| Formula | Symmetry | System | Method | Remark | Result |
|---|---|---|---|---|---|
| Mo | Im-3m, No. 229 | (100) cleavage with Cu replacing Mo atoms at the fracture plane, 2.52 Cu atoms/nm² (1 per 4 primitive surface cells), charge-neutral supercell, cleaved between atomic layers 1.58 Å apart | r2SCAN | not checked against measurements; r2SCAN probably overstates the clean faces' magnetism | change in the rigid work of separation per Cu atom (from the pure crystal's) -2.17 eV; peak traction (in rigid separation) 39.0 GPa; relative change in the peak traction (from the pure crystal's) -9.1 % |
| thermally activated rhodium ALD on (211)-oriented Rh with (η5-C5H4Et)Rh(1,5-cod), O3 and H2 dosed in that order | - | doses: 10 Pa for 2 s then 100 Pa for 10 s then 100 Pa for 10 s, with 5 s purges, cod: 1,5-cyclooctadiene | a mean-field microkinetic model on optB88-vdW//rev-vdW-DF2 (worse than guessing on published processes) | this model missed its lab check; every site acts as a step edge in the model; the precursor already loosens a ligand as it lands; the model has no sink for the precursor's carbon, so any that stays limits growth; saturation is unsure, as dense layers rebuild the surface; no growth of Rh; that may be false, as this functional puts deposition too far uphill | net Rh growth per cycle (100 °C) 0.0068 atoms/nm² |
| reaction SiH(SiH3)2-SiH3 + H2O (Si-Si cleavage, aqueous, Si cluster model) | - | associative mechanism, in pure water, 6 extra water molecules treated explicitly | ωB97M-V/SMD//B3LYP-D4 | this method missed its lab check; the change with temperature is unreliable | Gibbs energy barrier at 80 °C (largest rise from the reactants or any minimum reached first) 150.4 kJ/mol; log10 of the Eyring rate per bond in s⁻¹ (80 °C, in pure water) -9.4; Gibbs energy barrier at 160 °C (largest rise from the reactants or any minimum reached first) 165.4 kJ/mol; log10 of the Eyring rate per bond in s⁻¹ (160 °C, in pure water) -7.0 |
| [Sn(H2PO4)2(H2O)](aq) | - | distorted trigonal pyramidal, singlet, ligand bound by 2 phosphoryl O, protonated at phosphoryl O ×4; ligand, in any protonation state: phosphate | ωB97M-V/SMD//B3LYP-D4 with no outer waters | - | HOMO energy -10.442 eV; LUMO energy (may be a diffuse state) 0.500 eV; continuum solvation energy -138.5 kJ/mol; dipole moment 13.95 D |
| a bilayer of ZrSSe (S-Zr-Se from the bottom) on ZrS2 in AbC AcB stacking | - | sites lettered from the bottom, anions in capitals, strained to a common lattice | rev-vdW-DF2 | not checked against measurements | valence band maximum relative to the vacuum above -5.947 eV; conduction band minimum relative to the vacuum above -5.445 eV |
| Ti5Si3 | P63/mcm | Nb on Ti's site, the lowest of the inequivalent sites | r2SCAN | - | magnetic moment of Nb 0 μB; relaxation volume 0.8 Å³; shortest Nb-Si distance 2.59 Å; shortest Nb-Ti distance 3.12 Å |
| In-Ga-Zn oxide (amorphous, 4:1:1 metal atomic ratio) | - | O atom (bonded to 3 In and 1 Zn; 3.00 Å from the defect) at an O vacancy (charge 0; the missing O was bonded to 3 In and 2 Zn; nearest metals In at 1.5 Å, In at 2.3 Å, In at 2.4 Å, Zn at 2.4 Å and Zn at 2.5 Å) | LAK on r2SCAN geometries | such values missed their lab check; a learned potential made the glass | quadrupole coupling C_Q of ¹⁷O -1.51 MHz |
| In-Ga-Zn oxide (amorphous, 2:3:1 metal atomic ratio) | - | O atom (bonded to 1 In, 1 Ga and 1 Zn; 3.67 Å from the defect) at an O vacancy (charge +2; the missing O was bonded to 1 In and 2 Ga; nearest metals In at 1.9 Å, Ga at 2.5 Å, Ga at 2.6 Å, Ga at 3.0 Å and Ga at 3.3 Å) | r2SCAN | not checked against measurements; a learned potential made the glass; without the cell's charged background, about 0.2 eV higher per unit of positive charge; with the core hole its sign may differ | initial-state O 1s binding-energy shift (relative to its element's mean in the defect-free film) -0.25 eV; initial-state O 1s binding-energy shift (relative to the same atom without the defect) 0.09 eV |
| alpha-PdCl2(110) | - | reaction Pd* + 2 Cl* + H2(g) → Pd vacancy + PdHCl(g) + HCl(g) at a top Pd atom (originally bonded to 4 Cl), 1.55 nm² supercell | r2SCAN+rVV10 | this method missed its lab check on which materials etch | overall reaction energy per atom removed 5.44 eV |
| a-InGaO (In:Ga = 1:1) | - | O atom (bonded to 2 In and 1 Ga at 1.85 to 2.13 Å) (the higher in coupling of 2 such), melt-quench model no. 8, without defects | r2SCAN with semicore states | such values missed their lab check; a learned potential made the glass | quadrupole coupling C_Q of ¹⁷O 5.12 MHz |
| In-Ga-Zn oxide (amorphous, 1:1:2 metal atomic ratio) | - | O atom (bonded to 2 In and 2 Zn; 3.27 Å from the defect) at an O vacancy holding two H (charge 0; as two H on metals; the missing O was bonded to 1 In, 1 Ga and 2 Zn; nearest metals In at 2.1 Å, Zn at 2.1 Å, Zn at 2.1 Å, Ga at 2.5 Å and Zn at 3.4 Å) | LAK on r2SCAN geometries | such values missed their lab check; a learned potential made the glass | quadrupole coupling C_Q of ¹⁷O -0.91 MHz |
| aluminum-doped Hf0.75Zr0.25O2, monoclinic P21/c polymorph, 12.5% cation-site substitution, 3.12% of O sites vacant as compensation | - | fully relaxed, single Hf21Zr7Al4O62 SQS | HSE06 on r2SCAN+rVV10 geometries | not checked against measurements | highest filled level relative to the polar Pca21 phase's (aligned at the anions) 0.05 eV; lowest empty level relative to the polar Pca21 phase's (aligned at the anions) 0.11 eV |
| C | Fd-3m | Be on C's site next to interstitial H, charge -1, atom: C with 3 C at 1.51 Å and 1 Be at 1.59 Å, 1.6 Å from the defect | HSE06 ΔSCF on r2SCAN geometries | such values missed their lab check; one k-point can split like atoms by about 0.3 eV | core-level C 1s binding-energy shift (relative to the perfect crystal) -3.22 eV |
| SiH2Br2–ScSi(010) adsorption system (scandium/silicon surface termination, Miller indices in the c < a < b setting) | - | - | r2SCAN+rVV10//rev-vdW-DF2 | the same calculation in rev-vdW-DF2 missed its lab check; an adsorbate has partly split; some starts fell apart, so it may be short-lived | adsorption energy (negative if bound) -3.22 eV; formation energy (against HBr(g), SiH4(g) and H2(g)) -4.81 eV |
| gaseous Fe(C6H6)(C4H6) | - | name: (benzene)(butadiene)iron | ωB97M-V without VV10//ωB97X-D3(BJ) | not checked against measurements | mean static electronic polarizability 19.8 Å³ |
| amorphous InGaZnO4 with a surface OH density of 6.9 nm⁻² | - | band of the symmetric Si-H stretch of SiH2 bonded to two O (one mode per cell) at the reacting site after the step O-SiH3* + H2O → O-SiH2(OH)* + H2 (earlier: SiH3(NiPr2) binds at O-H and loses NiPr2 as HNiPr2), 1.2 nm² surface cell | PBEsol | not checked against measurements; one small patch, and a learned potential made the glass; the product may have lower forms; rough, from few k-points | infrared intensity (per cell, summed over both in-plane directions) 360 km/mol |
| surface reaction SiH2SiH_ads → SiH2_ads + SiH_ads at the Co/Si-terminated (110) surface of CoSi2 | - | - | optB88-vdW//rev-vdW-DF2 | not checked against measurements | reaction energy (each species adsorbed separately) 0.24 eV |
| bare monoclinic ZrO2(001) substrate | - | ordered monolayer of the sulfonic acid C6H6O3S (R-SO3H → RSO3* + H*, R = phenyl, H* on a surface anion), 1-molecule cell, 3.73 molecules/nm² | rev-vdW-DF2 | this kind of calculation missed its lab check; such tilts were far too large; includes a rearrangement of the surface | tilt of the tails from the surface normal 42 degrees |
| intermediate of the gas-phase ligand exchange Pt(acac)2 + SiH(CH3)3 → PtH(acac) + Si(CH3)3(OC(CH3)(CHC(CH3)(O))) | - | singlet, whose only reacting bonds are the old Pt-O and the new Pt-H; acac: acetylacetonate | ωB97X-D3(BJ) | - | Pt-O distance (bond that the reaction breaks) 1.99 Å; Pt-O Mayer bond order (bond that the reaction breaks) 0.81; Si-H distance (bond that the reaction breaks) 2.59 Å; Si-H Mayer bond order (bond that the reaction breaks) 0.08; Pt-H distance (bond that the reaction forms) 1.54 Å; Pt-H Mayer bond order (bond that the reaction forms) 0.88 |
| the product complex of the gas-phase ligand exchange TiHCpCl2 + SiH4 → TiH2CpCl + SiH3Cl | - | singlet | ωB97X-D3(BJ) | - | Si-Cl distance (bond that the reaction forms) 2.11 Å; Si-Cl Mayer bond order (bond that the reaction forms) 1.05 |
| 4H-SiC | - | Ti_Si–P_Si center, 4H phase, q = +1, Si lattice site with 4 Si–C distances of 1.88–1.89 Å | r2SCAN | such values missed their lab check | initial-state C 1s binding-energy shift from the perfect crystal (one atom 3.4 Å from the defect's centre, the higher in value of 2 sorts there) 0.54 eV; initial-state Si 2p binding-energy shift from the perfect crystal (one atom 3.5 Å from the defect's centre) 0.33 eV; initial-state Si 2p binding-energy shift from the perfect crystal (one atom 4.1 Å from the defect's centre, the lower in value of 2 sorts there) 0.29 eV; initial-state Si 2p binding-energy shift from the perfect crystal (mean over 2 atoms 4.1 Å from the defect's centre, the higher in value of 2 sorts there) 0.46 eV; initial-state Si 2p binding-energy shift from the perfect crystal (one atom 4.6 Å from the defect's centre) 0.39 eV |
| w-AlN | - | point defect Li_Al, charge +1, spin 3/2, about C3v symmetry, nucleus: Al with 4 N at 1.87 to 1.90 Å, 1.9 Å from the atom with the most spin, mean of 6 alike | PBEsol on HSE06 geometries | - | quadrupole coupling eQVzz/h of ²⁷Al 2.98 MHz; net spin on the atom (in its Voronoi cell) 0.001 electrons |
| the reaction NiCp(NO)* → Ni(NO)* + (Cp)* on Ni(111) | - | - | harmonic transition-state theory on r2SCAN+rVV10//rev-vdW-DF2 | the same calculation in rev-vdW-DF2 missed its lab check on barriers; a ligand is bound by another atom than usual; only an estimate, as no saddle converged | log10 of the backward rate constant in s⁻¹ (300 °C, per site at unit coverages) 5.7 |
| aqueous-phase Mo–O bond scission via O-attack of NH2OH on the MoO3 model cluster MoO2(OH)-OMoO2OH | - | with 3 extra explicit water molecules and 1 M etchant, route where the new group first attaches to the metal | LC-ωPBE-D3(BJ)/SMD//B3LYP-D4 | this method missed its lab check; includes the metal's uptake of water; the metal may hold too few waters; forms with a further bridge, which can be much lower, were left out | Gibbs energy of the first transition state relative to the separated reactants (Mo-O forms and H transfer, 25 °C) -13.6 kJ/mol; Gibbs energy of the intermediate relative to the separated reactants (with the bond whole and a new group other than water on the metal, 25 °C) -33.8 kJ/mol; Gibbs energy of the second transition state relative to the separated reactants (Mo-O breaks, 25 °C) 2.2 kJ/mol; Gibbs energy of the product complex relative to the separated reactants (25 °C) -8.7 kJ/mol |